DFT-r2SCAN predicts that H_i in a melt-quenched a-InGaZnO4 model, dT/dt = -270 K/ps during the quench (+1 charge, hydroxyl H on an O linked to In at 2.10 Å and Zn at 2.14, 2.23 Å, next O at 2.03 Å from H) (remark: a learned potential made the glass; this method's wavenumbers just missed their lab check) has an ω(O-H), harmonic stretch of 3553 1/cm, an interatomic distance of the O–H bond of 0.975 Å and a Bader charge on H of 0.60 e.
DFT-r2SCAN predicts that interstitial H in amorphous In2O3 (in cells of 150 atoms) (charge +1 (hydroxyl), O–In bond lengths 2.14, 2.17 and 2.45 Å, H to next O 1.67 Å) (remark: a learned potential made the glass; this method's wavenumbers just missed their lab check) has an ω(O-H), harmonic stretch of 3159 1/cm, an interatomic distance of the O–H bond of 0.991 Å and a Bader charge on H of 0.61 e.
DFT-r2SCAN predicts that interstitial hydrogen in amorphous indium aluminum oxide (In:Al = 2:1) (charge state -1, OH group bound to Al (1.82 Å) and In (2.16 Å) through O, H···O distance to the next O 1.44 Å) (remark: a learned potential made the glass; this method's wavenumbers just missed their lab check) has an ω(O-H), harmonic stretch of 2773 1/cm, an interatomic distance of the O–H bond of 1.009 Å and a Bader charge on H of 0.64 e.
DFT-r2SCAN gives interstitial H in amorphous In-Sn-Zn oxide (In:Sn:Zn = 3:1:2) (charge -1, as a hydroxyl whose O is bonded to Zn at 2.02 Å, In at 2.19 Å, In at 2.63 Å, with the next O 1.81 Å from H) (remark: a learned potential made the glass; this method's wavenumbers just missed their lab check) an ω(O-H), harmonic stretch of 3529 1/cm, an interatomic distance of the O–H bond of 0.973 Å and a Bader charge on H of 0.58 e.